## BiSb3Ge2O10 (P1)
GGA-PBEsol results
me*: 0.58 mₑ

## LaLiZn2Al (Imm2), on the lattice of LaPdZn2Al
HSE12s results
near-Fermi-level density of states (DOS, window half-width ≈ 0.2 eV): 0.746 states/eV per atom

## Ga4Sb3P (#215), [111] axis strained uniaxially by -4.5%
GGA-PBEsol results
V/N: 25.6 Å3/atom

## Ta4CuGa (#97)
MS2 results
near-Fermi-level density of states (DOS, window half-width ≈ 0.2 eV): 0.657 states/eV per atom

## RbCdYBr5Cl (#1), [001] axis strained uniaxially by +1%
HSE06 results
theoretical minimum direct energy gap: 4.670 eV

## BaZnIn3 (#119)
optB86b-vdW results
near-Fermi-level density of states (DOS, window half-width ≈ 0.2 eV): 0.363 states/eV per atom

## InAl4Sb5 (R3m)
MS0 results
ΔEf: -0.23 eV per atom

## MoCu2Ni (#123)
HSE06 results
remark: doubtful: a missing or small moment may come from starting with too little spin, or none
single-crystal elastic constant C44: 36.01 GPa

## Ga2Sb2TeS3Se2 (#1)
GGA-PBEsol results
lowest zone-center optical phonon frequency (negative if imaginary): 37.66 1/cm
average ε∞: 9.864
polarization-averaged long-wavelength refractive index: 3.141

## Ga6PAs2Sb3 (#156)
HISS+SOC results
remark: doubtful: so small a gap may close between the k-points
theoretical VBM–CBM gap: 0.09 eV

## SrTiPt2Al (#119)
GGA-PBEsol results
lowest zone-center optical phonon frequency (negative if imaginary): 103.2 1/cm

## CuPdNi2Ge2 (#99)
MACE-MPA-0 (machine-learned potential) results
lowest zone-center optical phonon frequency (negative if imaginary): 58.00 1/cm